Computed values

BiF<sub>2</sub>O<sub>4</sub>Rb<sub>5</sub> [Amm2] by r2SCAN+rVV10 → E<sub>f</sub> -1.89 eV/atom
Co<sub>3</sub>Mn<sub>2</sub>Zn<sub>3</sub> [Pmmm] by r2SCAN meta-GGA → E<sub>f</sub> -0.10 eV/atom
Na5GaSn2 [P21/m] by r2SCAN meta-GGA → E<sub>f</sub> -0.23 eV/atom
Eu2GeO4(CO3) [P-1] by r2SCAN meta-GGA → E<sub>f</sub> -2.43 eV/atom